At the PBEsol level, GeSi3 [P2/m, monoclinic] (biaxially strained by -1.5% in the (010) plane) shows a strain energy of 5.667 meV atom⁻¹ and an average of the two in-plane principal stresses (tension taken as positive) of -2.949 GPa.
According to PBEsol, MgAl2TiO6 [R3] (-1.2% uniaxial strain along [0001]) has a strain energy of 1.252 meV atom⁻¹ and an axial stress under uniaxial loading (tensile positive) of -3.588 GPa.
At the SevenNet-0 (machine-learned potential) level, B1 barium oxide (uniaxially strained by +2.4% along [001], zero transverse strain) shows a strain energy of 4.026 meV atom⁻¹ and an axial stress under uniaxial loading (tensile positive) of 2.326 GPa.
At the MACE-MPA-0 (machine-learned potential) level, Ca2MgN2 [C2/m] (+0.5% biaxial strain in the (001) plane) shows a strain energy of 0.358 meV atom⁻¹ and an average of the two in-plane principal stresses (tension taken as positive) of 0.654 GPa.
According to PBEsol, Cs4TlBr5 [I4] (+1% biaxial strain in the (001) plane) has a strain energy of 0.909 meV atom⁻¹ and an average of the two in-plane principal stresses (tension taken as positive) of 0.319 GPa.
At the PBEsol level, Zr3N4 [R-3m] (-1.6% biaxial strain in the (0001) plane) shows a strain energy of 9.195 meV atom⁻¹ and an average of the two in-plane principal stresses (tension taken as positive) of -7.715 GPa.
At the r2SCAN level, cubic cesium cadmium chloride [Pm-3m, cubic] ((001)-plane biaxial strain: +4.5%, cell clamped out of plane) shows a strain energy of 24.68 meV atom⁻¹ and an average of the two in-plane principal stresses (tension taken as positive) of 2.898 GPa.
According to AM05, perovskite potassium tantalate (+1.2% [110]/[001] shear strain) has a strain energy of 0.563 meV atom⁻¹ and a shear stress τ of 1.209 GPa.